optB88-vdW//r2SCAN+rVV10 predicts that tricarbonyl(2,3-dimethylbutadiene)ruthenium adsorbed on a full inhibitor layer of (dimethylamino)trimethylsilane (bound by SiMe3(NMe2) + H* → SiC3H9* + C2H7N; 0.7 per nm²) on methylated a-SiO2 representing SiOCH, with surface densities of 2.8 nm⁻² for Si-CH3 and 1.4 nm⁻² for OH (1.45 nm² supercell) (remark: not checked against measurements; one patch of a glass that a learned potential made; the slab may have a lower form) has a molecular adsorption energy, E(surface + molecule) − E(surface) − E(molecule) of -0.79 eV.